## (001)-oriented W₂Ti surface (I4/mmm), 4.7 Å film
r2SCAN+SOC results
work function: 3.7 eV

## BiSbTe₃ (R3m), 2D form, 1 layer
r2SCAN+D3(BJ) results
mean distance to the nearest neighbour: 3.054 Å
height between the outermost atoms: 7.471 Å
lattice constant a: 4.316 Å

## W₄C₃ (I4/mmm), N-for-C substitution (site 2 of 2), 1 in 15
r2SCAN+SOC results
substitution energy: -0.3 eV

## Sr₄Te₃ (R3̄m), neutral Te self-interstitial, 28-atom cell, Sr-rich
r²SCAN results
remark: doubtful
formation energy: -0.1 eV

## FeCu4Se3S (Cm)
HSE06 results
calculated band gap: 0.0 eV

## SnVS₄ (P2/c)
HSE06+D3(BJ) results
density of states within about 0.4 eV of the Fermi level: 0.052 states/eV per atom
spin polarisation near the Fermi level: 97.57 %
largest spin moment on one atom: 1.077 μB

## Cu₂UP₂O₁₀ (C2/m), neutral antisite P on the Cu sublattice, 30-atom cell
r²SCAN results
calculated widest gap near the Fermi level: 0.821 eV
calculated gap between filled and empty levels: 0.000 eV

## Cd₂P₃I (C2/c), Br-for-I substitution, 1 in 6
PET-MAD-S 1.6+D3(BJ) (machine-learned potential) results
substitution energy: -0.4 eV